Calculated properties

Q: What does r2SCAN+rVV10 give for a surface C atom (bonded to C and 2 Si; 0.5 Å above the adsorbate-free surface's top heavy atom) beside adsorbed atomic O on clean 4H-SiC(11-20) surface (adsorption density 0.93 nm⁻²) (remark: a bond of the surface opens)?
A: The carbon–carbon bond length is 1.58 angstrom, the shortest C-Si bond distance is 1.91 angstrom and the longest C–Si bond length is 1.95 angstrom.

Q: What does PBE0-D3(BJ)/SMD//B3LYP-D4 with no outer waters and a literature proton hydration energy give for the aqueous-phase deprotonation [Ce(C₄H₅O₆)(H₂O)₆]³⁺ → [Ce(C₄H₄O₆)(H₂O)₆]²⁺ + H⁺ (ligand, in any protonation state: L-tartrate) (remark: the same calculation in ωB97M-V/SMD missed its lab check; the method's mean absolute error on like measurements is 4.1 log units)?
A: The acid dissociation constant (pKa) at 25 °C is -3.2.

Task: estimate the ωB97M-V/SMD//B3LYP-D4 result for the third transition state in the aqueous cleavage of the Si-N bond of SiF3-NHSiH3 (a cluster model of silicon nitride) by HF2⁻ (4 further explicit waters, etchant at 1 mol/L, associative path; at this point: Si-O forms).
Answer: bond order (Wiberg) of the Si–N linkage to the departing fragment 0.50, IAO net charge q(Si) of the central atom 2.04 e, partial charge on the leaving nitrogen from intrinsic atomic orbital analysis -0.97 e and Wiberg bond index of the forming Si–O bond 0.04

Q: What does HSE06 on r2SCAN geometries give for an O atom (bonded to 2 In and 2 Ga; 2.22 Å from the defect) at an O vacancy holding two H (charge +2; as one H on metal and a hydroxyl; the missing O was bonded to 1 In and 2 Ga; nearest metals Ga at 1.8 Å, Ga at 2.0 Å, In at 2.6 Å, In at 3.3 Å and In at 3.3 Å) in amorphous oxide of In and Ga in the atomic ratio 2:1 (remark: such values missed their lab check; a learned potential made the glass; includes a lasting rearrangement of the glass)?
A: The ¹⁷O quadrupolar coupling constant C_Q is 1.63 MHz.